Computed values

At the r2SCAN+rVV10 level, the reaction OH* + APTES → C9H22NO3Si* + H2O (APTES = (3-aminopropyl)triethoxysilane) on amorphous SiO$_2$ surface with an OH density of 4.1 nm⁻² (slab cell with a surface area of 1.45 nm²) (remark: not checked against measurements; one patch of a glass that a learned potential made; the slab has a lower form) shows a reaction energy from the separated reactants to the adsorbed products of -1.11 eV, a reaction energy including product desorption, relative to the separated reactants of -0.18 eV and a by-product desorption energy of 0.93 eV.

At the r2SCAN level, an In atom (bonded to 5 O; to 6 O without the defect; 2.50 Å from the defect) at an O vacancy holding two H (charge +2; as one H on metal and a hydroxyl; the missing O was bonded to 1 In, 1 Ga and 1 Zn; nearest metals Zn at 1.9 Å, Ga at 2.0 Å, In at 2.5 Å, Ga at 2.7 Å and Ga at 3.1 Å) in amorphous form of InGaZnO$_4$ (remark: not checked against measurements; a learned potential made the glass; without the cell's charged background, about 0.2 eV higher per unit of positive charge; with the core hole its sign may differ) shows an In 1s BE shift (initial state only) vs. mean In BE of the defect-free film of 0.40 eV and an initial-state chemical shift of the In 1s XPS binding energy from the same atom's defect-free value of 0.36 eV.